Computed values

Formula	Space group	Case	measured	Functional	Remark	Result
InAl3P4	No. 215	lanthanum substitutional on indium, chemically ordered alloy	-	DFT-HSE06	less sure for a partly filled d or f shell; a charge may not be stable; the host's gap may be too narrow	(+/0) defect level above the top of the valence band 0.08 eV; (+/0) defect level below the bottom of the conduction band 2.33 eV
3C-SiC	No. 216	scandium substitutional on silicon, energetically preferred configuration in each charge state	SiC (6H, P63mc): defect level above the valence band = 0.24 eV (for Sc, acceptor, first of two levels, thermal ionisation energy)	DFT-r2SCAN	not checked against measurements	(0/-) defect level above the top of the valence band 0.29 eV; pressure coefficient of the energy separation from the VBM up to the (0/-1) level 4 meV/GPa; pressure coefficient of the (0/-1) transition level relative to the conduction band, as depth below the CBM -6 meV/GPa
CH at the S site of a free-standing CdI2-type (1T) ZrS2 monolayer	-	-	-	DFT-HSE06	such values missed their lab check	(+/-) defect level above the top of the valence band 0.97 eV; (+/-) defect level below the bottom of the conduction band 1.09 eV; vacuum-referenced (+1/-1) charge transition level -6.14 eV
zincblende GaSb	No. 216	interstitial lithium atom	-	HSE06 + a hydrogenic model with r²SCAN's band mass	an unsure finite-size correction; a lower state may be missing; spin-orbit coupling matters here, and is left out; this method missed its lab check	(+/0) defect level above the top of the valence band 0.88 eV; (+/0) defect level below the bottom of the conduction band 0.00 eV
HfZrO4	No. 7	titanium substitutional on hafnium neighboring an aluminum substitutional on zirconium, ordered phase of the alloy, minimum-energy defect configuration at each q	-	DFT-r2SCAN	its two charges lie on unlike sites or axes; not checked against measurements	(-/2-) defect level above the top of the valence band 3.52 eV; pressure coefficient of the energy separation from the VBM up to the (-1/-2) level 25 meV/GPa; pressure coefficient of the (-1/-2) transition level relative to the conduction band, as depth below the CBM -12 meV/GPa
rocksalt PbSe	-	ruthenium substitutional on lead	-	DFT-HSE06	spin-orbit coupling matters here, and is left out; less sure for a partly filled d or f shell; this method missed its lab check	(+/0) defect level above the top of the valence band 0.41 eV; (+/0) defect level below the bottom of the conduction band 0.31 eV
Mn on W's site beside O on Se's site in free-standing monolayer 2H-WSe2	-	-	-	dielectric-dependent range-separated hybrid r²SCAN	such values missed their lab check	(+/0) defect level above the top of the valence band 0.42 eV; (+/0) defect level below the bottom of the conduction band 2.15 eV; vacuum-referenced (+1/0) charge transition level -5.34 eV; (0/-) defect level above the top of the valence band 1.55 eV; (0/-) defect level below the bottom of the conduction band 1.02 eV; vacuum-referenced (0/-1) charge transition level -4.21 eV
orthorhombic SrBi2Ta2O9	No. 36	ruthenium substitutional on bismuth	-	DFT-HSE06	less sure for a partly filled d or f shell; a charge may not be stable; an unsure finite-size correction; the carriers may be the host's own; the host's gap is unsure	(5+/4+) defect level above the top of the valence band 0.12 eV; (5+/4+) defect level below the bottom of the conduction band 3.64 eV
quartz-type GeO2	-	nitrogen substitutional on oxygen neighboring a nitrogen substitutional on oxygen, energetically preferred configuration in each charge state	-	DFT-HSE06	the pair may not be bound; its two charges lie on unlike sites or axes; not checked against measurements	(0/2-) defect level above the top of the valence band 4.26 eV; pressure coefficient of the energy separation from the VBM up to the (0/-2) level 84 meV/GPa; pressure coefficient of the (0/-2) transition level relative to the conduction band, as depth below the CBM -28 meV/GPa
beta-Ga2O3	No. 12	missing oxygen atom neighboring a sulfur substitutional on oxygen, O sites: CN = 3 to Ga, d_avg = 1.91 Å, and CN = 3 to Ga, d_avg = 1.91 Å, M = 1 μB (q = +1), 0 μB (q = 0), metastable at q = 0	-	DFT-r2SCAN	one charge is never the lowest (negative U); this method missed its lab check	(+/0) defect level above the top of the valence band 2.09 eV; (+/0) defect level below the bottom of the conduction band 0.93 eV
wurtzite GaN	-	interstitial fluorine atom neighboring a lithium substitutional on gallium, M_tot = 1 μ_B at q = -2, M_tot = 0 μ_B at q = -3	-	DFT-r2SCAN	the pair isn't bound at some charges; this method missed its lab check	(2-/3-) defect level above the top of the valence band 1.84 eV; (2-/3-) defect level below the bottom of the conduction band 0.52 eV
zincblende InP	-	platinum substitutional on indium, M_tot = 2 μ_B at q = +1, M_tot = 3 μ_B at q = 0	-	DFT-HSE06	the spin is unsure	(+/0) defect level above the top of the valence band 0.29 eV; (+/0) defect level below the bottom of the conduction band 1.06 eV
cuprite Cu2O	-	nitrogen substitutional on oxygen neighboring a chlorine substitutional on oxygen, energetically preferred configuration in each charge state	-	HSEsol	not checked against measurements	(+/0) defect level above the top of the valence band 0.11 eV; pressure coefficient of the energy separation from the VBM up to the (+1/0) level -1 meV/GPa; pressure coefficient of the (+1/0) transition level relative to the conduction band, as depth below the CBM 24 meV/GPa
InAlP2	No. 115	interstitial silicon atom	-	DD-RSH-CAM	a lower state may be missing; the guest may have taken a host atom's site; a charge may not be stable; this method missed its lab check	(4+/3+) defect level above the top of the valence band 0.22 eV; (4+/3+) defect level below the bottom of the conduction band 2.15 eV
Al2SbAs	P-4m2	Re on Al's site, an ordered alloy	-	G0W0 from r²SCAN + r²SCAN+rVV10 relaxation energies	spin-orbit coupling matters here, and is left out; less sure for a partly filled d or f shell; not converged with the cell's size; not checked against measurements	(+/0) defect level above the top of the valence band 0.64 eV
extra Rh atom in amorphous sp²-bonded BN	-	mean over the most stable site of each cell	-	PBEsol on r²SCAN geometries	not checked against measurements; the glass is a bond-switching model; the guest binds to a flaw of the glass in some cells	(+/0) defect level above the top of the valence band 0.88 eV; (0/-) defect level above the top of the valence band 0.97 eV